DFT results

AlGa2NAs2 (Imm2, #44), ε = +2.25% along [100], all other strain components zero / DFT (PBEsol) / lowest optical phonon at the zone centre (negative if imaginary) 66.92 cm⁻¹
Ca2In2S5 (P-3m1, #164) / r2SCAN+D3(BJ) / lowest optical phonon at the zone centre (negative if imaginary) 30.61 cm⁻¹
GaAl2BN4 (I-42m, #121) / DFT (r2SCAN) / lowest optical phonon at the zone centre (negative if imaginary) 272.5 cm⁻¹ / mean lattice thermal conductivity at 300 K 77.95 W/(m K) / lattice thermal conductivity across the c axis at 300 K 82.57 W/(m K) / lattice thermal conductivity along the c axis at 300 K 68.70 W/(m K) / mean lattice thermal conductivity at 300 K with a single isotope of each element 81.68 W/(m K)
Ta2VB4 (Immm, #71) / DFT (r2SCAN) / lowest optical phonon at the zone centre (negative if imaginary) 157.7 cm⁻¹
Nb4Ni (C2/m, #12) / MACE-MPA-0 (machine-learned potential) / lowest optical phonon at the zone centre (negative if imaginary) 78.33 cm⁻¹
CsCu2RhCl6 (R-3, #148), P = 6 GPa / hybrid DFT (HSE06) / lowest optical phonon at the zone centre (negative if imaginary) 42.51 cm⁻¹
V4W (I4/m, #87) / hybrid DFT (HSE06) / lowest optical phonon at the zone centre (negative if imaginary) 167.4 cm⁻¹
Sc2ZnAl3 (R-3m), -0.75% biaxial strain in the (0001) plane / hybrid DFT (HSE06) / lowest optical phonon at the zone centre (negative if imaginary) 125.5 cm⁻¹
GaAlBAs3 (P3m1), at 2.5 GPa / DFT (r2SCAN) / lowest optical phonon at the zone centre (negative if imaginary) 62.39 cm⁻¹ / mean lattice thermal conductivity at 300 K 32.74 W/(m K) / lattice thermal conductivity across the c axis at 300 K 35.82 W/(m K) / lattice thermal conductivity along the c axis at 300 K 26.57 W/(m K) / mean lattice thermal conductivity at 300 K with a single isotope of each element 33.31 W/(m K)
LiSrSb (P4/nmm, #129) / HISS+SOC / lowest optical phonon at the zone centre (negative if imaginary) 75.61 cm⁻¹
LiIBr2 (P63/mmc, #194) / BEEF-vdW / lowest optical phonon at the zone centre (negative if imaginary) 30.84 cm⁻¹
Mg2Cd5STe6 (R3m, #160), (0001) in-plane biaxial strain of +2.4% / DFT (r2SCAN) / lowest optical phonon at the zone centre (negative if imaginary) 18.02 cm⁻¹